First-principles data

formula & space group & theory & remark & result \\
\hline
LiMg$_{2}$ReTm$_{2}$ & P4/mmm & DFT (r2SCAN) & 4f moments left out & magnetic moment 0.00 μB per atom \\
O$_{6}$Os$_{2}$Sr & Pmma & DFT (r2SCAN) & - & largest atomic moment 0.87 μB; magnetisation 0.00 T; lead of parallel spins over the best other order -173 meV per magnetic atom \\
YTeI & C2/m & r2SCAN+D4 & - & magnetic moment 0.00 μB per atom \\
Ag$_{2}$CaF$_{8}$Zr & I$\bar{4}$ & DFT (r2SCAN) & - & mass that the first step gives off as F2 2.3 % \\
Cu$_{2}$Zr & I4/mmm & DFT (r2SCAN) & - & volume 15.2 Å³ per atom \\
CrLaN$_{2}$ & Fdd2 & DFT (r2SCAN) & - & magnetic moment 0.75 μB per atom \\
NKN (KNaNb$_{2}$O$_{6}$) & R3 & r2SCANh & - & volume 13.9 Å³ per atom \\
B4P2O11 & Cm & DD-r2SCANH & - & calculated band gap 11.80 eV \\
Cs$_{2}$F$_{6}$FeTl & Fm$\bar{3}$m & r2SCAN+U & - & calculated least direct gap 2.99 eV \\
HgSnSr & P6$_{3}$/mmc & r2SCAN+rVV10 & - & formation energy -0.65 eV per atom \\
K$_{2}$PtS$_{4}$Si & I4/mcm & DFT (r2SCAN) & - & bulk modulus 33 GPa \\
LuZn$_{2}$ & Imma & DFT (r2SCAN) & - & bulk modulus 82 GPa \\
RbOsF6 & R-3 & DFT (r2SCAN) & - & formation energy -2.42 eV per atom \\
Co$_{3}$NSb & Fd$\bar{3}$m & DFT-PBEsol & the magnetic order is undecided & magnetic moment 0.09 μB per atom \\
cubic perovskite rubidium tin tribromide & Pm$\bar{3}$m & r2SCAN+rVV10 & - & volume 38.1 Å³ per atom \\
ScCo4Cu & F-43m & DFT (r2SCAN) & - & largest atomic moment 1.80 μB; magnetisation 0.91 T; size of the spin polarisation at Fermi level 68 %; lead of parallel spins over the best other order 111.3 meV per magnetic atom \\